DFT results

## tetragonal CuGaTe2(110) contacted by hexagonal TaB2(10-11)
r2SCAN+rVV10 with HSE06 band edges results
remark: this method failed a lab check: a barrier's change between two metals on one substrate
electron barrier: 0.65 eV
hole barrier: 0.55 eV